With transition-state theory on r2SCAN+rVV10, we obtain for the reaction O-H* + Mo(NMe2)4 → O-Mo(NMe2)3* + HNMe2 (Mo(NMe2)4 = tetrakis(dimethylamido)molybdenum) on amorphous HfO2 with 6.7 OH per nm² (1.19 nm² cell, gas at 10 Pa) (remark: not checked against measurements; one patch of a glass that a learned potential made; the path was followed in a higher electronic state) a kB T² d ln k_des/dT for the gaseous product at 250 °C of 0.76 eV, a log10 of the prefactor of desorption of the gaseous product in s⁻¹ at 250 °C of 18.1 and a common logarithm of k_des in s⁻¹ for the volatile product at 250 °C of 10.8.